DFT results

[scalar-relativistic Hartree-Fock] free pair of neutral gallium and krypton atoms, lowest electronic state found, head-on collision, vs. center-of-mass energy (remark: not checked against measurements): distance of closest approach at 1 eV = 2.516 angstrom, distance of closest approach at 3 eV = 2.109 angstrom, distance of closest approach at 10 eV = 1.711 angstrom, distance of closest approach at 30 eV = 1.391 angstrom, distance of closest approach at 100 eV = 1.067 angstrom, distance of closest approach at 300 eV = 0.819 angstrom
[rev-vdW-DF2] Cl atom adsorbed on the Si-terminated (112) surface of tetragonal MoSi2 (remark: this method missed its lab check): E_ads (negative if bound) = -3.78 eV, formation energy with HCl(g) and H2(g) as reference states = -1.50 eV
[one-shot HSE06 on r²SCAN+rVV10 orbitals and geometries] a free-standing (101) film of 8 cation layers cut from polar orthorhombic (Pca21) ZrO2, polar axis c, with 1 × (Cl⁻ added on the positive face and H⁺ added on the negative face) per 37 Å² cell (remark: not checked against measurements): γ_surf (mean of both faces, relative to the crystal and free HCl at 0 K) = 1.05 J m⁻², total energy referenced to the bulk monoclinic (P21/c) crystal and isolated HCl molecules at T = 0 K = 365.2 meV per cation, parent bulk phase energy with the monoclinic (P21/c) bulk set to zero = 62.4 meV per cation, E(products) − E(reactants) per pair of charges put on the faces when the bare slab takes up HCl = -3.394 eV
[ωB97M-V//r²SCAN+rVV10] ScF3(100) slab at its fivefold-coordinated site, reaction Sc* + 3 F* + 2 Hacac(g) → Sc vacancy + ScF(acac)2(g) + 2 HF(g) at a top Sc atom (originally bonded to 5 F), 1.62 nm^2 surface supercell (remark: r2SCAN+rVV10 missed its lab check on which materials etch; the vacancy's form may be peculiar to r2SCAN+rVV10): overall reaction energy, normalized per atom removed = 4.13 eV
[HSE06] wurtzite AlN [P63mc], As on N's site, charge +2, 2 unpaired electrons (remark: rough, as its electronic state depends on the k-points): shortest As–Al distance around As (×2) = 2.30 angstrom, As–Al bond-stretching stiffness for each of the 2 Al atoms closest to As = 9.2 eV/Å², interatomic distance r(As–Al) to the 3rd closest Al atom = 2.40 angstrom, As–Al stretching force constant for the 3rd nearest Al atom = 5.5 eV/Å², d(As–Al) for the 4th nearest Al atom = 2.45 angstrom, k_stretch(As–Al) for the 4th nearest Al = 5.0 eV/Å²
[r²SCAN + Boltzmann transport with a constant mean free path] Y-Zn-Al compound YZnAl [P63/mmc, hexagonal], structure optimized with r2SCAN (remark: this method missed its lab check; the bands' parts of the mean Hall coefficient nearly cancel, so unequal scattering could change even its sign): apparent carrier density 1/(e·abs(⟨R_H⟩)) at 295 K = 3.27 ×10²² cm⁻³, Hall-effect mobility at 295 K per nm of carrier mean free path = 1.23 cm²/Vs
[RPBE//rev-vdW-DF2] CH3CH* dissociation to CH2CH* + H* over Si-terminated TiSi(210) (lattice constants b < c < a): activation energy from the adsorbed reactant = 0.67 eV
[ωB97M(2)//PBE0-D3(BJ)] gas-phase reaction Ag(iPr-amd) + H2O → Ag(OH) + HiPr-amd, iPr-amd: N,N'-diisopropylacetamidinato (remark: not checked against measurements; the saddle lies below the separated products; the reactants first form a complex; the barrier from the reactants' complex may be much higher): one-step barrier height in enthalpy at 298 K with respect to the free reactants = -59.4 kJ/mol
[r²SCAN+rVV10//rev-vdW-DF2] SiCl3OH* → SiCl3* + OH* on Si-terminated tetragonal WSi2(112) (remark: not checked against measurements): energy change of the surface reaction, each species adsorbed on its own = -1.19 eV
[rev-vdW-DF2//r²SCAN+rVV10] W(110) (clean surface), H2O adsorbed on a full inhibitor layer of butanal (bound by butanal → C4H7O* + ½ H2; 4.0 per nm²), simulation cell cross-section 1.48 nm² (remark: r2SCAN+rVV10 missed its lab check on layers' densities and losses): molecular adsorption energy (negative if bound) = -0.63 eV
[r²SCAN+rVV10//rev-vdW-DF2] elementary step RuO2* + * → RuO* + O* on Ru(10-11) (remark: the same calculation in rev-vdW-DF2 missed its lab check): activation energy from the adsorbed reactant = 0.82 eV, transition-state energy relative to the gas-phase reactant = -5.98 eV
[r²SCAN with HSE06 band edges] tetragonal TiPbO3, Ru_i center (remark: a lower state may be missing; a further charge may be stable): highest stable defect charge state = 4 e, lowest stable defect charge state = 0.00 e
[PBEsol] magnesium- and oxygen-doped cubic rocksalt AlN (4.17% of cation sites and 4.17% of anion sites, respectively), fully relaxed, single Al46Mg2N46O2 SQS (remark: not checked against measurements): a-axis length = 4.055 angstrom
[ωB97M-V//ωB97X-D3(BJ)] gas-phase dissociation RuCp(allyl)(CO)⁻ (rearranged) → RuCp(CO) + allyl⁻ (remark: not checked against measurements; the ion is at best metastable): ΔE_diss(0 K) = 2.98 eV
[r²SCAN+rVV10] r-TiO2 (rutile phase), (110) film clamped to the lattice of WO2, space group Imma (remark: not checked against measurements): average Ti bond length = 1.914 angstrom, shortest Ti–X bond (X = any bonded atom) = 1.807 angstrom, Ti-site ECoN = 5.4, largest deviation of Ti from its ideal lattice site = 0.28 angstrom, largest deviation of O from its ideal lattice site = 0.04 angstrom
[CCSD(T)//ωB97X-D3(BJ)] the gas-phase dissociation SiMe2Br → SiMeBr + CH3 (remark: not checked against measurements): bond dissociation energy D_0 = 2.35 eV
[r²SCAN on HSE06 geometries] c-In2O3, Zn_In center, charge +1, spin 1, on the In site with 6 O at a mean 2.19 Å, about C2 symmetry, nucleus: Zn with 4 O at 1.97 to 2.11 Å, part of the defect, 2.6 Å from the atom with the most spin (remark: a lower, rearranged state exists): quadrupole coupling constant of ⁶⁷Zn = -7.96 MHz, net spin within the atom's Voronoi cell = 0.022 electrons
[r²SCAN on r²SCAN+rVV10 geometries] t-Hf0.5Zr0.5O2 (112) slab in vacuum (P42/nmc, 8 cation layers), cations ordered in alternating Hf and Zr planes, 2 H2O added to each face of the 37 Å² surface cell, Miller indices for a 3.6 × 3.6 × 5.2 Å cell (remark: the same calculation in r2SCAN+rVV10 missed its lab check; it may have no barrier to the lower form; rough, as the bare film leaves this phase; only metastable): integral adsorption energy per H2O, starting from the uncovered film (negative for exothermic uptake) = -1.515 eV
[r2SCAN] a-InGaZnO (In:Ga:Zn = 1:1:4), 19 non-hydroxyl O atoms (those within 4 Å of the defect) at an O vacancy holding two H (charge +2; as one H on metal and a hydroxyl; the missing O was bonded to 1 In and 3 Zn; nearest metals Zn at 1.9 Å, Zn at 2.0 Å, Zn at 2.4 Å, In at 2.6 Å and Ga at 3.1 Å) (remark: not checked against measurements; a learned potential made the glass; without the cell's charged background, about 0.2 eV higher per unit of positive charge): initial-state ⟨E_B(defect) − E_B(no defect)⟩ for the O 1s level of the same atoms = 0.17 eV
[r²SCAN+rVV10] amorphous Al2O3 surface with an OH density of 7.2 nm⁻², reaction O-H* + RuO4 → O-RuO3(OH)*, simulation cell cross-section 1.11 nm² (remark: one patch of a glass that a learned potential made; other bonds change too; the slab has a lower form): Bader atomic charge of the H atom taking part in the reaction, at the transition state = 0.63 e, Bader atomic charge of the Ru atom taking part in the reaction, at the transition state = 2.43 e
[r²SCAN-D4//ωB97X-D3(BJ)] gas-phase dissociation MoOCl(NEtMe) → MoO(NEtMe) + Cl (remark: not checked against measurements; a ground state's spin is unsure): bond dissociation energy D_0 = 4.46 eV
[r²SCAN-D4/SMD//B3LYP-D4 with 12 explicit outer waters] acid ionization of [Ga(C6H5N3)(H2O)5]³⁺ in water to H⁺ and the conjugate base [Ga(C6H5N3)(OH)(H2O)4]²⁺, ligand, in any protonation state: benzotriazole (remark: the same calculation in ωB97M-V/SMD missed its lab check; the method's mean absolute error on like measurements is 2.6 log units): dissociation constant (pKa, 25 °C) = -0.6
[PBE0-D3(BJ)//ωB97X-D3(BJ)] gas-phase dissociative electron attachment e⁻ + InCp → In⁻ + Cp (remark: not checked against measurements; an atom's spin-orbit lowering may be too small): thermochemical threshold E_th(0 K) = 2.75 eV
[HSE06] Ta3N5 [Cmcm], interstitial Ni, with the pure elements as reservoirs (remark: a lower state may be missing; a hybrid suits this metal reservoir poorly; not checked against measurements): formation energy with the Fermi level at midgap = -0.32 eV, favored charge state for the Fermi level at the gap center = 2 e, formation energy at the VBM for charge state +2 = -2.60 eV, formation energy at the VBM for charge state +1 = -1.40 eV